Calculated properties

At the DD-r²SCAN level, Al on Si's site next to interstitial O in β-Si3N4 (space group P63/m) (in its lowest form at each charge) (remark: not checked against measurements) shows a lowest principal value of the elastic dipole (positive if it expands the crystal) (charge -1, Fermi level at the valence band top) of 5.4 eV, a middle principal value of the elastic dipole (positive if it expands the crystal) (charge -1, Fermi level at the valence band top) of 12.8 eV and a highest principal value of the elastic dipole (positive if it expands the crystal) (charge -1, Fermi level at the valence band top) of 15.0 eV.